First-principles data

Pb4Ca2Te3Se3 [Pmmn], 2:2 superlattice by SevenNet-0 (machine-learned potential) → volume 31.9 Å³/atom
Zn2STe [I-42d] by DFT (PBEsol) → volume 23.2 Å³/atom